DFT results

## β-ZrF4(100) with one ZrF4 adunit, reaction ZrBr2* + F* + SiBr4(g) → ZrBr3* + SiFBr3(g) at the added Zr atom (originally bonded to 6 F), 1.54 nm² surface cell
rev-vdW-DF2//r²SCAN+rVV10 results
remark: not checked against measurements; a state may be metastable
reaction energy of the ligand's uptake: -0.34 eV

## (10-10) LaCl3, reaction La* + en(g) → La(en)* (en = ethylenediamine) at a top La atom (originally bonded to 8 Cl), 1.96 nm² surface cell
ωB97M-V//r²SCAN+rVV10 results
remark: not checked against measurements
reaction energy of the ligand's uptake: -1.94 eV

## (110) ZnF2, reaction Zn* + NMe3(g) → Zn(NMe3)* at a top Zn atom (originally bonded to 5 F), 1.65 nm² surface cell
r²SCAN+rVV10 results
remark: not checked against measurements
reaction energy of the ligand's uptake: -1.75 eV

## fluorinated bixbyite Y2O3(111) with 3.1 F/nm², reaction Y(OCH3)* + F* + Si(CH3)3(OCH3)(g) → Y(OCH3)2* + SiF(CH3)3(g) at a top Y atom (originally bonded to 3 O and 3 F), 1.94 nm² surface cell
RPBE//r²SCAN+rVV10 results
remark: not checked against measurements
reaction energy of the ligand's uptake: 0.18 eV

## fluorinated monoclinic HfO2(-111), with 18.3 F per nm², reaction Hf(CF3COO)2* + F* + CF3COOH(g) → Hf(CF3COO)3* + HF(g) at a top Hf atom (originally bonded to 6 F; already out on the surface, 6.3 Å from its lattice site), in a rebuilt form of the surface, 1.31 nm² cell
ωB97M-V//r²SCAN+rVV10 results
remark: not checked against measurements; includes a rearrangement of the surface; the surface has many rebuilt forms, and lower ones may exist; the surface is metastable, as it has a lower form
reaction energy of the ligand's uptake: -0.33 eV

## (110) CuBr, reaction Cu* + Br* + Hacac(g) → Cu(acac)* + HBr(g) at a top Cu atom (originally bonded to 3 Br), 1.78 nm² surface cell
RPBE//r²SCAN+rVV10 results
remark: not checked against measurements; the whole slab distorted, so it may not be the real surface
reaction energy of the ligand's uptake: 1.74 eV

## fluorinated α-phase Al2O3(0001) with 10.2 F per square nanometre, reaction Al(THF)* + THF(g) → Al(THF)2* at a top Al atom (originally bonded to 3 F and 3 O), on a reconstructed surface, cell area 1.37 nm²
ωB97M-V//r²SCAN+rVV10 results
remark: not checked against measurements; a state may be metastable; the surface has many rebuilt forms, and lower ones may exist
reaction energy of the ligand's uptake: -0.57 eV

## CrF3(01-12), fivefold site, reaction Cr* + F* + CH4(g) → Cr(CH3)* + HF(g) at a top Cr atom (originally bonded to 5 F), 1.27 nm² surface cell
RPBE//r²SCAN+rVV10 results
remark: not checked against measurements; its electronic state is in doubt
reaction energy of the ligand's uptake: 1.98 eV